formula  system  theory  remark  energy relative to AbBcA BaAcB stacking [meV per unit cell]  interlayer spacing between the facing atomic planes [Å]
bilayer of α-In2Se3-type In2Te3 (fourfold side down) in AbBcA AcCbA stacking  atomic planes listed from the bottom, A/B/C for anions and a/b/c for cations  rev-vdW-DF2  not checked against measurements; rough, as the gap is nearly or fully closed; a layer's own planes slip at some shifts, so it may keep its form only by symmetry; sensitive to the choice of valence shells  123.40  4.110